{"formula": "AlPd5Hf", "sg": "#123", "xc": "HSE12s", "electronic density of states near the Fermi level (within about 0.2 eV) [states/eV per atom]": 0.157}
{"formula": "GaVTa", "sg": "#74", "xc": "r²SCAN-L", "electronic density of states near the Fermi level (within about 0.2 eV) [states/eV per atom]": 0.719}
{"formula": "WTiGe", "sg": "#129", "xc": "mBEEF", "electronic density of states near the Fermi level (within about 0.2 eV) [states/eV per atom]": 0.643}
{"formula": "PtIrCaO6", "sg": "#149", "xc": "vdW-DF2", "electronic density of states near the Fermi level (within about 0.2 eV) [states/eV per atom]": 0.224, "electron spin polarization in an energy window around EF [%]": -11.01, "largest single-site spin moment (m_max) [μB]": 1.210}
{"formula": "MoHf3", "sg": "#71", "case": "at the lattice parameters of Ti3Mo", "xc": "rMS-RPBEl", "electronic density of states near the Fermi level (within about 0.2 eV) [states/eV per atom]": 1.012, "avg. Fermi velocity vF [10⁵ m/s]": 4.363}
{"formula": "CaTlN", "sg": "P4/nmm", "xc": "MS-B86bl", "electronic density of states near the Fermi level (within about 0.2 eV) [states/eV per atom]": 0.140}
{"formula": "1T-TiS2", "sg": "P-3m1", "case": "+1% uniaxial strain along [11-20]", "xc": "rVV10", "electronic density of states near the Fermi level (within about 0.2 eV) [states/eV per atom]": 0.143, "E_strain [meV atom⁻¹]": 0.719, "uniaxial normal stress (compression negative) [GPa]": 1.231}
{"formula": "NbF2Cl2", "sg": "P2/c", "case": "at 4.5 GPa", "xc": "HSE06+D3(BJ)", "electronic density of states near the Fermi level (within about 0.2 eV) [states/eV per atom]": 0.363}
{"formula": "SnMgBa", "sg": "#129", "xc": "DFT (PBEsol)", "electronic density of states near the Fermi level (within about 0.2 eV) [states/eV per atom]": 0.173}
{"formula": "Ti2As", "sg": "#189", "xc": "BEEF-vdW", "remark": "doubtful: the average over energy may be far from the value at the Fermi level itself, and can even change the other way", "electronic density of states near the Fermi level (within about 0.2 eV) [states/eV per atom]": 1.222}
{"formula": "L12 InNi3", "xc": "HSE06 hybrid DFT", "electronic density of states near the Fermi level (within about 0.2 eV) [states/eV per atom]": 0.323, "electron spin polarization in an energy window around EF [%]": -3.33, "largest single-site spin moment (m_max) [μB]": 0.570}
{"formula": "NbWC", "sg": "P3m1", "xc": "HSE06 hybrid DFT", "electronic density of states near the Fermi level (within about 0.2 eV) [states/eV per atom]": 0.303, "avg. Fermi velocity vF [10⁵ m/s]": 7.446}
{"formula": "Sc2HfAg", "sg": "P4/mmm", "xc": "MS2", "remark": "doubtful", "electronic density of states near the Fermi level (within about 0.2 eV) [states/eV per atom]": 1.067, "avg. Fermi velocity vF [10⁵ m/s]": 2.708}
{"formula": "Au2SiSb", "sg": "#166", "case": "at the lattice parameters of Au2GeSb", "xc": "DFT (PBEsol)", "electronic density of states near the Fermi level (within about 0.2 eV) [states/eV per atom]": 0.423, "avg. Fermi velocity vF [10⁵ m/s]": 10.22, "unscreened plasma energy averaged over polarisation directions [eV]": 8.212, "intraband plasma energy for polarisation parallel to the basal plane [eV]": 8.499, "c-axis Drude plasma frequency [eV]": 7.607, "direction-averaged ρλ [10⁻¹⁶ Ω m²]": 8.557}
{"formula": "Ta2Se", "sg": "#129", "case": "-0.8% [110] uniaxial strain", "xc": "HSE06+D3(BJ)", "electronic density of states near the Fermi level (within about 0.2 eV) [states/eV per atom]": 0.398, "E_strain [meV atom⁻¹]": 1.226, "uniaxial normal stress (compression negative) [GPa]": -2.890}
{"formula": "Pd4Nb", "sg": "#87", "xc": "LDA (VWN)", "electronic density of states near the Fermi level (within about 0.2 eV) [states/eV per atom]": 0.796}